{"formula": "bare (100) face of TiN", "case": "reaction Ru(PhEt)(Et-chd) → Ru(PhEt)* + Et-chd* (Ru(PhEt)(Et-chd) = (1-ethyl-1,4-cyclohexadiene)(ethylbenzene)ruthenium), 1.16 nm² cell", "xc": "r²SCAN+rVV10", "remark": "not checked against measurements; other bonds change too", "reaction energy before product desorption, relative to the separated reactants [eV]": -2.11}
{"formula": "a parallel bilayer of PtSe2 on HfS2 with its upper layer shifted 7/12 of the cell's long diagonal from AbC CaB stacking", "case": "sites lettered from the bottom, anions in capitals, strained to a common lattice, AbC AbC is at 1/3", "xc": "r²SCAN+rVV10", "remark": "not checked against measurements", "interlayer sliding energy measured from the AbC AbC registry [meV per unit cell]": 17.19, "interlayer gap Δz between the interfacial atomic planes [Å]": 3.202, "potential step ΔV (upper minus lower vacuum) [mV]": 13.2}